Simulation summary

Q: What does transition-state theory on r2SCAN+rVV10 give for tetrakis(dimethylamido)hafnium adsorbed on a full inhibitor layer of 1,3-dimethylimidazol-2-ylidene (bound by IMe → C5H7N2* + ½ H2; 3.4 per nm²), less one molecule per cell, on bare Cu(111) (1.48 nm² cell, gas at 10 Pa) (remark: not checked against measurements; with estimated vibrations)?
A: The log10 of the equilibrium fractional coverage by the intact molecule at 250 °C, ignoring reactions is -5.7.

Task: estimate the ωB97M-V/SMD//B3LYP-D4 with no outer waters result for [In(SO4)(OH)(H2O)4]⁰(aq) (octahedral, singlet, ligand bound by 1 sulfuryl O; ligand, in any protonation state: sulfate).
Answer: Wiberg bond order from In to the ligand's sulfuryl O 0.40, Wiberg bond order of the In–hydroxide bond 0.61, smallest WBI between In and a coordinated water molecule 0.27 and maximum In–OH₂ Wiberg bond index 0.29

Task: estimate the r2SCAN+rVV10 result for an N atom (bonded to 2 C and Ta; one of 2 alike) of intact adsorbed Ta(NMe2)5 on adsorbate-free Rh(111) (1.01 nm⁻² coverage) (remark: at best metastable, as a reacted form is lower).
Answer: r(N-C) 1.45 Å, r(N-Ta) 2.07 Å and height above the topmost non-hydrogen atom of the adsorbate-free surface 4.5 Å

Task: estimate the LAK on r2SCAN geometries result for the O atom (of those within 4 Å) whose 1s level changes most at an O vacancy holding one H (charge -1; with two electrons trapped on metals) in a-InGaZnO (In:Ga:Zn = 1:1:2) (remark: such values missed their lab check; a learned potential made the glass; most sites may ionize in a larger cell; most sites include a lasting rearrangement of the glass; most sites are probably less stable than at charge +1).
Answer: absolute value of C_Q(¹⁷O), averaged over 13 sites 3.42 MHz, lower end of the range of ¹⁷O C_Q magnitudes across 13 sites 1.78 MHz, ¹⁷O C_Q magnitude (max of 13 sites) 5.12 MHz and SD (1σ) of abs(C_Q) for ¹⁷O over 13 sites 1.12 MHz

Q: What does ωB97M-V/SMD//B3LYP-D4 give for the first intermediate in the aqueous cleavage of the Si-F bond of Si(OSiH3)3-F (a cluster model of fluorinated SiO2) by water (helped by F⁻) (3 further explicit waters, etchant at 1 mol/L, associative path; at this point: adduct)?
A: The WBI of the Si–F bond to the leaving group is 0.47, the IAO charge on the central Si atom is 1.90 e and the IAO atomic charge on the departing F atom is -0.62 e.

Q: What does HSE06 (relaxed in HSE06) + transition-state theory with r2SCAN prefactors give for an O vacancy in amorphous In-Ga-Zn oxide (In:Ga:Zn = 1:2:1) (mean over samples) (remark: a learned potential made the glass; not checked against measurements)?
A: The lg(D / cm² s⁻¹) at 100 °C, Fermi level at EC, with trapping at charge 0 is -23.7, the lg(D / cm² s⁻¹) at 200 °C, Fermi level at EC, with trapping at charge 0 is -18.9, the lg(D / cm² s⁻¹) at 300 °C, Fermi level at EC, with trapping at charge 0 is -15.8 and the lg(D / cm² s⁻¹) at 400 °C, Fermi level at EC, with trapping at charge 0 is -13.7.

Q: What does transition-state theory on rev-vdW-DF2//r2SCAN+rVV10 give for methoxytrimethylsilane adsorbed on clean ruthenium (0001) surface (simulation cell cross-section 1.01 nm²) (remark: this method missed its lab check on desorption)?
A: The Arrhenius activation energy for molecular desorption (250 °C) is 0.69 eV, the decadic logarithm of the molecular desorption rate constant in s⁻¹ at 150 °C is 9.7, the decadic logarithm of the molecular desorption rate constant in s⁻¹ at 250 °C is 11.3, the decadic logarithm of the molecular desorption rate constant in s⁻¹ at 350 °C is 12.4 and the decadic logarithm of the molecular desorption rate constant in s⁻¹ at 450 °C is 13.1.

Task: estimate the LAK on r2SCAN geometries result for a Zn atom (neighbours O at 1.93, 1.95, 2.01 and 2.07 Å; nearest metal Zn at 3.09 Å; 4.46 Å from the defect) at an O vacancy (charge +1; the missing O was bonded to 1 In, 1 Ga and 2 Zn; nearest metals Ga at 1.8 Å, In at 2.0 Å, Zn at 2.1 Å, Zn at 2.1 Å and Zn at 3.5 Å) in a-InGaZnO (In:Ga:Zn = 1:3:6) (remark: not checked against measurements; a learned potential made the glass; the isotropic part lacks core polarization; this form is never the stable one in HSE06).
Answer: isotropic ⁶⁷Zn hyperfine coupling constant 13.3 MHz, smallest-magnitude ⁶⁷Zn A-tensor principal component 12.2 MHz, ⁶⁷Zn hyperfine tensor eigenvalue of second-largest magnitude 12.4 MHz and ⁶⁷Zn hyperfine principal value (largest in magnitude) 15.4 MHz

Q: What does ωB97M-V//ωB97X-D3(BJ) give for the gas-phase dissociation CrF5⁺ (in loosely held pieces) → CrF4⁺ + F (remark: not checked against measurements; a ground state's spin is unsure; spin-contaminated)?
A: The energy of dissociation at 0 K is 0.15 eV.

Q: What does r2SCAN with spin–orbit coupling give for Nb2Be17 (R-3m) (r2SCAN structure)?
A: The vF (Fermi-surface average) is 6.07 ×10⁵ m/s.

Task: estimate the RPBE//rev-vdW-DF2 result for the reaction Mo(N(CH3)2)4* → Mo(CH3NCH2)(N(CH3)2)3* + H* on Mo(110) precovered with 3.4 N(CH3)2 per nm² (cell cross-section 1.75 nm^2) (remark: the barrier may be too low, as DFT didn't follow the whole path).
Answer: transition-state energy relative to the gas-phase reactant 4.35 eV and difference in gas-referenced transition-state energy between the covered and clean surfaces (covered − clean) 4.61 eV

Task: estimate the r2SCAN with HSE06 band edges result for K_Si in 4H-silicon carbide (site 2a, first coordination shell 4 × C, average site–C distance 1.88 Å).
Answer: zero-phonon line for hole capture in charge state -1 1.81 eV, Franck–Condon relaxation energy on hole trapping by the -1 charge state 0.21 eV, avg. phonon energy (h⁺ capture at q = -1) 79 meV, S (Huang–Rhys, lower bound) for h⁺ capture at q = -1 2.7, classical hole capture barrier (q = -1) 3.02 eV and emission FWHM at 300 K for hole capture in charge state -1 0.32 eV

Q: What does r2SCAN with HSE06 band edges give for Li_Si in β-silicon nitride (remark: an unsure finite-size correction)?
A: The zero-phonon energy for electron capture at a centre of charge -2 is 3.33 eV, the relaxation energy for electron capture in charge state -2 is 0.87 eV, the average vibrational quantum for electron capture by a centre of charge -2 is 97 meV, the lower bound on the electron–phonon coupling strength (Huang–Rhys S) for electron capture at defect charge -2 is 8.9, the classical barrier for electron capture by multiphonon emission at a center of charge -2 is 1.75 eV and the FWHM at 300 K of the luminescence from electron capture by a centre of charge -2 is 0.70 eV.

Q: What does ωB97M-V//ωB97X-D3(BJ) give for gaseous SnOCl (name: chlorooxotin)?
A: The E(cation//rearranged cation) − E(cation//neutral) is -1.63 eV and the energy change of the anion on relaxation from the neutral geometry is -0.46 eV.

Task: estimate the PBE0-D3(BJ)/SMD//B3LYP-D4 with no outer waters result for the aqueous conversion of [Ce(HSO4)(H2O)7]²⁺ (square antiprismatic, doublet, ligand bound by 1 sulfuryl O, protonated at sulfuryl O) to [Ce(HSO4)(H2O)7]²⁺ (capped square antiprismatic, doublet, ligand bound by 2 sulfuryl O, protonated at sulfuryl O) (ligand, in any protonation state: sulfate) (remark: not checked against measurements).
Answer: standard ΔG at 25 °C 10.2 kJ mol⁻¹

Task: estimate the PW6B95-D3(BJ)//ωB97X-D3(BJ) result for the gas-phase ligand-exchange reaction MoOCl4 + Si2H6 → MoH(O)Cl3 + SiH3SiH2Cl (remark: not checked against measurements; part of the path wasn't followed, so the barrier may be higher).
Answer: activation enthalpy at 298 K relative to the separated reactants on the singlet surface 62.1 kJ mol⁻¹

Q: What does r2SCAN + Boltzmann transport with a constant mean free path give for H2NaPd3 (Cmmm, no. 65) (r2SCAN-relaxed structure, c < a < b) (remark: this method missed its lab check; the mean Hall coefficient's sign depends on the scattering that is assumed; the bands' parts of the mean Hall coefficient nearly cancel, so unequal scattering could change even its sign; so anisotropic that a polycrystal's value can lie far from the mean)?
A: The initial slope dρ_H/dB of the ordinary Hall resistivity for B ∥ a at 295 K (negative if electron-like) is 0.179 ×10⁻¹⁰ m³/C, the ordinary Hall coefficient for B ∥ b and ωcτ ≪ 1 at 295 K (RH < 0 for electrons) is 0.352 ×10⁻¹⁰ m³/C, the ordinary Hall coefficient R0 in the low-field limit (T = 295 K, H ∥ c, negative for electrons) is 0.179 ×10⁻¹⁰ m³/C and the direction-averaged ordinary low-field Hall coefficient RH at 295 K (negative for electrons) is 0.237 ×10⁻¹⁰ m³/C.

Task: estimate the HSE06 ΔSCF on r2SCAN+rVV10 geometries result for a surface In atom (bonded to 3 O, and to C of the adsorbate; 0.6 Å below the adsorbate-free surface's top heavy atom) beside reacted InEt3 (split into C4H10In (on O) and C2H5 (on In)) on bare a-InGaZnO4 surface (0.86 nm⁻² coverage) (remark: its lab check passed, but had no case like this; one small patch, and a learned potential made the glass; other products may be lower).
Answer: ΔBE(In 3d5/2) vs. the substrate peak -0.06 eV

Q: What does ωB97M(2)//PBE0-D3(BJ) give for the gas-phase reaction SiMe2(OMe)2 + H2O → SiMe(OH)(OMe)2 + CH4 (remark: not checked against measurements; the barrier from the reactants' complex may be much higher)?
A: The enthalpy of activation at 298 K (one step, relative to separated reactants) is 178.2 kJ mol⁻¹.

Q: What does r2SCAN-D4//ωB97X-D3(BJ) give for the abstraction reaction ZrCl4 + SiCl3 → ZrCl3 + SiCl4 in the gas phase (remark: the same calculation in ωB97M-V missed its lab check on transition metals' reaction enthalpies)?
A: The molar reaction enthalpy ΔrH at T = 298 K is 38.3 kJ mol⁻¹.

Task: estimate the PBE0-D3(BJ)//ωB97X-D3(BJ) result for the gas-phase dissociative electron attachment e⁻ + In(CH2tBu)Cl2 → In(CH2tBu)Cl + Cl⁻ (remark: not checked against measurements).
Answer: thermodynamic threshold energy at 0 K 0.37 eV

Task: estimate the r2SCAN+rVV10 result for the reaction Hf(NEtMe)4 → C12H31HfN4* + H* (by C-H scission; Hf(NEtMe)4 = tetrakis(ethylmethylamido)hafnium) at a full inhibitor layer of bis(dimethylamino)dimethylsilane (bound by SiMe2(NMe2)2 → SiC4H12N* + C2H6N*; 1.3 per nm²), less one molecule per cell, on clean tungsten (110) surface (simulation cell cross-section 1.48 nm²).
Answer: QTAIM charge of the reacting W atom at the transition state 0.20 e, QTAIM charge of the reacting C atom at the transition state 0.15 e and QTAIM charge of the reacting H atom at the transition state -0.12 e

Q: What does transition-state theory on r2SCAN+rVV10 give for the reaction O-[C4H12NSi]* + HfCl4 → O-HfCl3* + [C4H12NSi]Cl* at a full inhibitor layer of bis(dimethylamino)dimethylsilane (bound by SiMe2(NMe2)2 + H* → SiC4H12N* + C2H7N; 2.0 per nm²), less one molecule per cell, on amorphous TiO2 surface bearing 4.1 OH groups per nm² (1.46 nm² slab cell, gas phase at 10 Pa) (remark: not checked against measurements; a higher saddle may lie on the way; one patch of a glass that a learned potential made; the product can fall back, so it assumes a further step that takes 1 s; with estimated vibrations)?
A: The log10 of the net rate per site in s⁻¹ at 150 °C, ignoring competing reactions is -10.2, the log10 of the net rate per site in s⁻¹ at 250 °C, ignoring competing reactions is -8.3 and the log10 of the net rate per site in s⁻¹ at 350 °C, ignoring competing reactions is -7.2.

Task: estimate the ωB97M-V//ωB97X-D3(BJ) result for the gas-phase dissociation Sc(NH2)⁺ → Sc + NH2⁺ (remark: not checked against measurements; unsure, as CCSD(T) disagrees).
Answer: energy of dissociation at 0 K 8.62 eV